DFT results

Compound, Symmetry, System, Theory, Lattice constant a [Å], Lattice constant b [Å], Lattice constant c [Å], Mean distance from the doped site to its 4 nearest neighbours [Å], Change in volume per atom [%]
ZnN6, #5, "Au-for-Zn substitution, 12.5% Au", DFT-HSE06, 10.78, 6.040, 7.631, 2.179, 1.637